With transition-state theory on HSE06-D3(BJ)//r2SCAN+rVV10, we obtain for the reaction O-InMe2* + MeOH → O-InMe(OMe)* + CH4 (co-reactant's ligand exchange; following O-H* + InMe3 → O-InMe2* + CH4; the grafted In is bonded to one O and one OH of the surface) on (101) surface of α-cristobalite SiO2 with 4.9 Q³ silanols per nm² (1.63 nm² supercell) (remark: r2SCAN+rVV10 missed its lab check on barriers) a log10 surface reaction rate constant (s⁻¹, from the adsorbed state, 100 °C) of -3.3, a log10 surface reaction rate constant (s⁻¹, from the adsorbed state, 200 °C) of 0.0, a log10 surface reaction rate constant (s⁻¹, from the adsorbed state, 300 °C) of 2.1 and a log10 surface reaction rate constant (s⁻¹, from the adsorbed state, 400 °C) of 3.6.